At the hybrid DFT (HSE06) level, AgP3S6 [P2/c] shows an electronic part of the relative permittivity (ε_el) of 6.41, a refraction index of 2.53, an optical anisotropy Δn of 0.780, a below-gap reflectance of 0.188 and an electronic part of the polarisability (α_el) of 33.2 Å³ per formula unit.
At the r2SCAN and r2SCAN+rVV10 level, BaAs2F8 [C2/m] (remark: has imaginary modes) shows an electronic part of the relative permittivity (ε_el) of 2.53, a refraction index of 1.59, an optical anisotropy Δn of 0.084, a below-gap reflectance of 0.052, an electronic part of the polarisability (α_el) of 12.9 Å³ per formula unit and a largest ω_LO among the polar modes of 682 cm^-1.
According to hybrid DFT (HSE06), DyMoO4F [P21/c] has an electronic part of the relative permittivity (ε_el) of 3.34, a refraction index of 1.83, an optical anisotropy Δn of 0.046, a below-gap reflectance of 0.086 and an electronic part of the polarisability (α_el) of 10.2 Å³ per formula unit.
At the r2SCAN+rVV10 and HSE06 level, C18H20MnN4O8 [P-1] shows an electronic part of the relative permittivity (ε_el) of 2.75, a refraction index of 1.66, an optical anisotropy Δn of 0.318, a below-gap reflectance of 0.061, an electronic part of the polarisability (α_el) of 40.8 Å³ per formula unit and a largest ω_LO among the polar modes of 3423 cm^-1.
According to DFT (r2SCAN), Na2BSO4F3 [P-1] has an electronic part of the relative permittivity (ε_el) of 2.05, an ionic dielectric constant ε_ion of 2.80, a refraction index of 1.43, an optical anisotropy Δn of 0.017, a below-gap reflectance of 0.032 and an electronic part of the polarisability (α_el) of 8.04 Å³ per formula unit.
At the DFT (r2SCAN) level, CuNbN2 [R-3m] shows an electronic part of the relative permittivity (ε_el) of 16.5, an ionic dielectric constant ε_ion of 350, a refraction index of 4.07, an optical anisotropy Δn of 0.511, a below-gap reflectance of 0.366 and an electronic part of the polarisability (α_el) of 9.91 Å³ per formula unit.
At the DFT (r2SCAN) level, CuAlSnS4 [Imma] shows an electronic part of the relative permittivity (ε_el) of 8.07, an ionic dielectric constant ε_ion of 4.60, a refraction index of 2.84, an optical anisotropy Δn of 0.098, a below-gap reflectance of 0.230 and an electronic part of the polarisability (α_el) of 22.3 Å³ per formula unit.
According to r2SCAN+U and HSE06, Ni2MnSnO6 [R3] has an electronic part of the relative permittivity (ε_el) of 5.66, an ionic dielectric constant ε_ion of 7.07, a refraction index of 2.38, an optical anisotropy Δn of 0.017, a below-gap reflectance of 0.167 and an electronic part of the polarisability (α_el) of 14.8 Å³ per formula unit.
According to hybrid DFT (HSE06), NaSmCoWO6 [P21] has an electronic part of the relative permittivity (ε_el) of 4.32, a refraction index of 2.08, an optical anisotropy Δn of 0.059, a below-gap reflectance of 0.123 and an electronic part of the polarisability (α_el) of 14.7 Å³ per formula unit.
At the DFT (r2SCAN) level, SrZrO3 [R-3c] (remark: has imaginary modes) shows an electronic part of the relative permittivity (ε_el) of 4.24, a refraction index of 2.06, an optical anisotropy Δn of 0.030, a below-gap reflectance of 0.120, an electronic part of the polarisability (α_el) of 8.64 Å³ per formula unit and a largest ω_LO among the polar modes of 722 cm^-1.
According to hybrid DFT (HSE06), BaAu2S2 [I41/amd] has an electronic part of the relative permittivity (ε_el) of 5.57, a refraction index of 2.36, an optical anisotropy Δn of 0.014, a below-gap reflectance of 0.164 and an electronic part of the polarisability (α_el) of 19.0 Å³ per formula unit.
At the DFT (r2SCAN) level, Sr3WO6 [R-3] shows an electronic part of the relative permittivity (ε_el) of 3.62, an ionic dielectric constant ε_ion of 9.33, a refraction index of 1.90, an optical anisotropy Δn of 0.038, a below-gap reflectance of 0.097 and an electronic part of the polarisability (α_el) of 17.8 Å³ per formula unit.
At the r2SCAN+rVV10 and HSE06 level, C8H4MnO4 [P2/c] shows an electronic part of the relative permittivity (ε_el) of 3.06, a refraction index of 1.75, an optical anisotropy Δn of 0.340, a below-gap reflectance of 0.074, an electronic part of the polarisability (α_el) of 16.8 Å³ per formula unit and a largest ω_LO among the polar modes of 3202 cm^-1.
According to r2SCAN and PBEsol, GdBi2O4Cl [P4/mmm] has an electronic part of the relative permittivity (ε_el) of 5.76, an ionic dielectric constant ε_ion of 21.1, a refraction index of 2.40, an optical anisotropy Δn of 0.153, a below-gap reflectance of 0.170 and an electronic part of the polarisability (α_el) of 19.9 Å³ per formula unit.
According to hybrid DFT (HSE06), La2O2(CN2) [P63/mmc] has an electronic part of the relative permittivity (ε_el) of 3.75, a refraction index of 1.94, an optical anisotropy Δn of 0.287, a below-gap reflectance of 0.102 and an electronic part of the polarisability (α_el) of 13.3 Å³ per formula unit.
According to hybrid DFT (HSE06), P [P-3m1] has an electronic part of the relative permittivity (ε_el) of 8.41, a refraction index of 2.90, an optical anisotropy Δn of 0.977, a below-gap reflectance of 0.237 and an electronic part of the polarisability (α_el) of 3.66 Å³ per formula unit. In experiments on P (black phosphorus, Cmce), the size of the birefringence is 0.245 (at 520 nm). In experiments on P (white, I-43m), the refractive index is 2.144 (at 589 nm, 298 K).
At the hybrid DFT (HSE06) level, CaP [P-62m] shows an electronic part of the relative permittivity (ε_el) of 6.91, a refraction index of 2.63, an optical anisotropy Δn of 0.582, a below-gap reflectance of 0.202 and an electronic part of the polarisability (α_el) of 7.63 Å³ per formula unit.
According to r2SCAN and HSE06, MgCr2SnSe6 [R3] has an electronic part of the relative permittivity (ε_el) of 11.6, an ionic dielectric constant ε_ion of 5.43, a refraction index of 3.41, an optical anisotropy Δn of 0.067, a below-gap reflectance of 0.299 and an electronic part of the polarisability (α_el) of 41.3 Å³ per formula unit.
According to r2SCAN+U and HSE06, La2MgMnO6 [R-3] has an electronic part of the relative permittivity (ε_el) of 4.82, an ionic dielectric constant ε_ion of 20.8, a refraction index of 2.20, an optical anisotropy Δn of 0.036, a below-gap reflectance of 0.140 and an electronic part of the polarisability (α_el) of 15.6 Å³ per formula unit.
According to hybrid DFT (HSE06), Mg(ClO4)2·2H2O [C2/m] has an electronic part of the relative permittivity (ε_el) of 2.21, a refraction index of 1.49, an optical anisotropy Δn of 0.018, a below-gap reflectance of 0.038 and an electronic part of the polarisability (α_el) of 12.5 Å³ per formula unit.
At the hybrid DFT (HSE06) level, Mg2ScO2(BO3) [Pbam] shows an electronic part of the relative permittivity (ε_el) of 3.12, a refraction index of 1.77, an optical anisotropy Δn of 0.029, a below-gap reflectance of 0.077 and an electronic part of the polarisability (α_el) of 8.89 Å³ per formula unit.
At the hybrid DFT (HSE06) level, Fe2GeO5 [P-1] shows an electronic part of the relative permittivity (ε_el) of 4.49, a refraction index of 2.12, an optical anisotropy Δn of 0.105, a below-gap reflectance of 0.129 and an electronic part of the polarisability (α_el) of 11.4 Å³ per formula unit.
According to hybrid DFT (HSE06), BiCuP2Se6 [R-3] has an electronic part of the relative permittivity (ε_el) of 8.55, a refraction index of 2.92, an optical anisotropy Δn of 0.711, a below-gap reflectance of 0.240 and an electronic part of the polarisability (α_el) of 43.1 Å³ per formula unit.
According to DFT (r2SCAN), PbZrO3 [Pba2] has an electronic part of the relative permittivity (ε_el) of 5.45, a refraction index of 2.33, an optical anisotropy Δn of 0.036, a below-gap reflectance of 0.160, an electronic part of the polarisability (α_el) of 10.5 Å³ per formula unit and a largest ω_LO among the polar modes of 777 cm^-1. When PbZrO3 (Pbam) is measured, the electronic permittivity is 4.8 and the refractive index is 2.18 (at 589 nm, middle principal value).
According to hybrid DFT (HSE06), double perovskite Sr2InTaO6 has an electronic part of the relative permittivity (ε_el) of 3.93, a refraction index of 1.98, an optical anisotropy Δn of 0.008, a below-gap reflectance of 0.108 and an electronic part of the polarisability (α_el) of 15.8 Å³ per formula unit.
At the r2SCAN and HSE06 level, SrCrSeO6 [C2] shows an electronic part of the relative permittivity (ε_el) of 3.87, an ionic dielectric constant ε_ion of 8.20, a refraction index of 1.97, an optical anisotropy Δn of 0.375, a below-gap reflectance of 0.106 and an electronic part of the polarisability (α_el) of 13.3 Å³ per formula unit.
At the hybrid DFT (HSE06) level, ErSCl [Pmmn] shows an electronic part of the relative permittivity (ε_el) of 4.05, a refraction index of 2.01, an optical anisotropy Δn of 0.298, a below-gap reflectance of 0.113 and an electronic part of the polarisability (α_el) of 9.29 Å³ per formula unit.
At the DFT (r2SCAN) level, CaTiWO6 [P-31c] (remark: has imaginary modes) shows an electronic part of the relative permittivity (ε_el) of 4.52, a refraction index of 2.13, an optical anisotropy Δn of 0.441, a below-gap reflectance of 0.130, an electronic part of the polarisability (α_el) of 14.6 Å³ per formula unit and a largest ω_LO among the polar modes of 765 cm^-1.
According to r2SCAN and r2SCAN+rVV10, GaSiAsSe [P3m1] has an electronic part of the relative permittivity (ε_el) of 8.16, an ionic dielectric constant ε_ion of 1.34, a refraction index of 2.86, an optical anisotropy Δn of 0.489, a below-gap reflectance of 0.232 and an electronic part of the polarisability (α_el) of 16.0 Å³ per formula unit.
According to hybrid DFT (HSE06), Magnéli phase V9O17 has an electronic part of the relative permittivity (ε_el) of 7.82, a refraction index of 2.80, an optical anisotropy Δn of 0.408, a below-gap reflectance of 0.224 and an electronic part of the polarisability (α_el) of 43.2 Å³ per formula unit.
According to r2SCAN+U and HSE06, MgMnF6 [R-3] has an electronic part of the relative permittivity (ε_el) of 2.38, an ionic dielectric constant ε_ion of 2.87, a refraction index of 1.54, an optical anisotropy Δn of 0.008, a below-gap reflectance of 0.046 and an electronic part of the polarisability (α_el) of 7.06 Å³ per formula unit.
According to hybrid DFT (HSE06), NiSb2F8 [C2/c] has an electronic part of the relative permittivity (ε_el) of 2.29, a refraction index of 1.51, an optical anisotropy Δn of 0.022, a below-gap reflectance of 0.042 and an electronic part of the polarisability (α_el) of 13.6 Å³ per formula unit.